When GaTi3Zn2 in P4/mmm, No. 123 (+1.5% biaxial strain in the (001) plane) is calculated with r2SCAN, the out-of-plane strain normal to (001) is -2.149 %.